{"formula": "KLiMnCl6", "sg": "P312", "xc": "DSH", "remark": "doubtful", "calculated largest energy gap near the Fermi level [eV]": 3.606}
{"formula": "yttrium scandium nitride (YSc5N6)", "sg": "P4/mmm, No. 123", "case": "neutral Sc vacancy (VSc) (site 2 of 3), 48-atom simulation cell", "xc": "AM05", "net magnetic moment of the simulation cell (spin only) [Bohr magnetons]": 0.993, "largest local magnetic moment (spin contribution) [Bohr magnetons]": 0.133}
{"formula": "thallium indium fluoride (TlInF3)", "sg": "C2/m, No. 12", "case": "(110)-oriented surface, t_film = 4.2 Å", "xc": "HSEsol", "electron affinity [eV]": 2.9}
{"formula": "Mg2Pd", "sg": "I4/mcm", "case": "(101) surface, 6.3 Å film", "xc": "HSE06 hybrid DFT", "remark": "doubtful: it includes the strain energy of another functional's geometry", "γ_surf [J m⁻²]": 1.0}